HSE06+D3(BJ) gives a vanadium dopant on a Zr site in ordered Zr0.5Ti0.5Se2 (space group P2/m) (on 1 of 4 sublattice sites) a density of states within about 0.4 eV of the Fermi energy of 0.159 states/eV per atom, a spin polarization near the Fermi level of 13.79 %, a net spin magnetisation per cell of 1.962 μ_B and a largest local magnetic moment (spin contribution) of 1.837 μ_B.